Computed values

SrYAgSSe2 (Cmcm)
functional: r²SCAN+rVV10
orientationally averaged effective hole mass (harmonic average): 0.449 m_0

YScPd4Sn2 (R-3m)
functional: HISS
DOS near E_F (about ±0.4 eV): 0.344 states/eV per atom

Bi2S3 (P-1), neutral missing S atom (2-fold site), simulation box of 30 atoms
functional: DD-RSH-CAM
remark: doubtful
calculated largest energy gap near the Fermi level: 0.635 eV
measured: undoped Bi2S3 (Pnma): band gap 1.3 eV (direct)

In4Al2P2Sb3As (Pm)
functional: r²SCAN
mass per unit volume: 4.901 g/cm^3
mean nearest-neighbour distance: 2.555 Å
unit-cell parameter a: 7.494 Å
b lattice parameter: 4.331 Å
lattice constant c: 10.60 Å
lattice angle β of the conventional cell: 90.19 °

HfZr2Ti3N6 (P2/m), B atom occupying a N lattice site (next to 4 Ti and 2 Zr), 1 in every 12 substituted
functional: rev-vdW-DF2
remark: doubtful: it includes the strain energy of another functional's geometry
substitution energy E_sub: 2.37 eV

Fe2Rh3Cu (P-3m1), (10-10) surface, 10.8 Å film
functional: HSE06
DOS near E_F (about ±0.2 eV): 0.329 states/eV per atom
spin polarization near the Fermi level: -43.10 %
largest local magnetic moment (spin contribution): 3.678 μB

TaRuRhGa (I-4m2)
functional: PET-OMAD-S (machine-learned potential)
lowest optical-branch frequency at the BZ center (negative for an imaginary mode): 134.2 1/cm

L10 NbIr, Bi atom occupying a Nb lattice site, 1 in every 16 substituted
functional: r²SCAN+rVV10
DOS near E_F (about ±0.4 eV): 0.719 states/eV per atom

ZnAl2SiAs4 (I-42m)
functional: TASK
orientationally averaged effective hole mass (harmonic average): 0.319 m_0

Sr5Se4Te (I4/m), (001) surface plane, 9.4 Å thick film
functional: HSEsol
calculated min. direct gap: 2.970 eV

LuH2O2Cl (P21/m), neutral Lu vacancy, 24-atom cell
functional: HSE06
average outward breathing displacement of the defect's nearest neighbours: 0.303 Å
maximum displacement of a host atom from its unrelaxed position: 1.214 Å

BaSr2Ca4 (P3m1), (11-20) surface plane, 10.0 Å thick film
functional: PBEsol
surface energy per unit area: 0.47 J/m2

Sr8Ca (I4/mmm), (101) surface plane, 10.6 Å thick film
functional: r²SCAN
WF: 2.47 eV

MgCdSeTe (R3m), (11-20) surface plane, 4.4 Å thick film
functional: PBEsol
electron affinity (EA): 3.37 eV

HgZnSeTe (Pmn21), (110) surface plane, 7.7 Å thick film
functional: optPBE-vdW
ionization energy: 5.53 eV

Cd2Hg3Zn2Te7 (Cm), neutral missing Te atom (site 3 of 7), vs. pure elements, 42 atoms/cell
functional: PBEsol
ΔE_f: 1.86 eV

L12 Pt3Ag (Pm-3m), Rh substituting for Ag, 1 in 8
functional: HSEsol
DOS near E_F (about ±0.4 eV): 0.691 states/eV per atom

Ge10Si3C3 (P3m1)
functional: SG4
DOS near E_F (about ±0.4 eV): 0.171 states/eV per atom

Ti3Nb3Ta2C6 (Pm)
functional: PBEsol
mean atomic volume: 11.9 Å³ per atom

MgY2Zn2Cd2 (C2/m)
functional: PET-MAD-S 1.6 (machine-learned potential)
mean atomic volume: 22.1 Å³ per atom

stannite Cu2ZnGeSe4 (I-42m), Li substituting for Cu, 1 in 8
functional: LDA
calculated energy separation between the highest filled and lowest empty states: 0.000 eV

Sc3SeS2 (Immm), (001) surface, 16.7 Å film
functional: r²SCAN+SOC
WF: 2.91 eV

BeCu2Cl4 (I-42m), neutral Cu interstitial, simulation box of 35 atoms
functional: r²SCAN
maximum displacement of a host atom from its unrelaxed position: 0.755 Å

Sc8C2O (C2/m), (110) surface plane, 5.6 Å thick film
functional: HSEsol
DOS near E_F (about ±0.2 eV): 0.699 states/eV per atom

Sc5Fe2Cu (Fmmm), neutral missing Fe atom, simulation box of 32 atoms
functional: HSE06
DOS near E_F (about ±0.4 eV): 0.727 states/eV per atom

BaSrPtZn (R3m), neutral Ba on the Sr site, vs. pure elements, 28 atoms/cell
functional: r²SCAN
ΔE_f: 0.07 eV

PdZn5 (Cmmm), (010) surface, 17.3 Å film
functional: AM05
DOS near E_F (about ±0.2 eV): 0.279 states/eV per atom

Pt (I4/mmm), substitutional Rh impurity, 1 in every 32 substituted
functional: r²SCAN
substitution energy E_sub: 0.10 eV

Sn2Pb3STe4 (Imm2)
functional: LDA
E_f: -0.35 eV per atom

Ba3Sr3Ca8 (P-1), neutral Ca vacancy (next to 4 Ba, 6 Ca and 2 Sr), 28-atom cell
functional: r²SCAN
DOS near E_F (about ±0.4 eV): 1.286 states/eV per atom

CsAuF4 (C2/m), Pt atom occupying an Au lattice site (site 2 of 2), 1 in every 4 substituted
functional: PBEsol
remark: doubtful: it relaxed to a cell whose proportions differ from the given one's by over 8%
calculated largest energy gap near the Fermi level: 1.550 eV
calculated energy separation between the highest filled and lowest empty states: 0.038 eV

K2B2Se7 (P-1), neutral B on the Se site (site 3 of 4), vs. pure elements, 44 atoms/cell
functional: PBEsol
ΔE_f: 2.71 eV